Simulation summary

free-standing wurtzite (P6_3mc) GaN(0001) slab with 4 cation layers, 3 each of F⁻ and H⁺ adsorbed on the positive and negative surfaces, respectively, per 2×2 cell of 35 Å² / r²SCAN+rVV10 (remark: not checked against measurements) / bulk-normalized polar displacement at the slab center (component along the bulk polarization) 101 % / magnitude of the in-plane relative cation–anion displacement in the middle of the slab 0.000 angstrom / relative cation–anion displacement at the centre of the film (positive for cations shifted towards the positive surface) 0.647 angstrom
unsupported 6-cation-layer (100) slab cleaved from ferroelectric o-ZrO2 (Pca21), ε_biaxial = +1.5%, bare slab, polar axis ∥ [001] / r²SCAN+rVV10 (remark: not checked against measurements; it may have no barrier to the lower form; only metastable) / bulk-normalized polar displacement at the slab center (component along the bulk polarization) 78 % / magnitude of the in-plane relative cation–anion displacement in the middle of the slab 0.213 angstrom / magnitude of the relative cation–anion displacement along the surface normal in the middle of the slab 0.000 angstrom
unsupported 6-cation-layer (010) slab cleaved from ferroelectric o-Hf0.5Zr0.5O2 (Pca21), polar c axis, alternating Hf/Zr planes, 2 × (O → 2 F) per 27 Å² surface cell on each side / r²SCAN+rVV10 (remark: not checked against measurements; it may have no barrier to the lower form; only metastable) / bulk-normalized polar displacement at the slab center (component along the bulk polarization) 64 % / magnitude of the in-plane relative cation–anion displacement in the middle of the slab 0.185 angstrom / magnitude of the relative cation–anion displacement along the surface normal in the middle of the slab 0.000 angstrom
free-standing wurtzite (P6_3mc) AlN(0001) slab with 6 cation layers, 2×2 cell, adsorbates: NH2⁻ (positive face) and H⁺ (negative face), coverage 4 per 33 Å² on each face / r²SCAN+rVV10 (remark: not checked against measurements) / bulk-normalized polar displacement at the slab center (component along the bulk polarization) 112 % / magnitude of the in-plane relative cation–anion displacement in the middle of the slab 0.000 angstrom / relative cation–anion displacement at the centre of the film (positive for cations shifted towards the positive surface) 0.657 angstrom
unsupported 12-cation-layer (011) slab cleaved from ferroelectric o-HfO2 (Pca21), P_s along c, 1×2 surface mesh, O²⁻ added to and removed from the positive and negative faces respectively, 1 each per 74 Å² cell / r²SCAN+rVV10 (remark: not checked against measurements) / bulk-normalized polar displacement at the slab center (component along the bulk polarization) 105 % / magnitude of the in-plane relative cation–anion displacement in the middle of the slab 0.207 angstrom / relative cation–anion displacement at the centre of the film (positive for cations shifted towards the positive surface) 0.219 angstrom
free-standing wurtzite (P6_3mc) ZnO(10-10) slab with 8 cation layers, adsorbate-free / r²SCAN+rVV10 (remark: not checked against measurements) / bulk-normalized polar displacement at the slab center (component along the bulk polarization) 100 % / magnitude of the in-plane relative cation–anion displacement in the middle of the slab 0.627 angstrom / magnitude of the relative cation–anion displacement along the surface normal in the middle of the slab 0.000 angstrom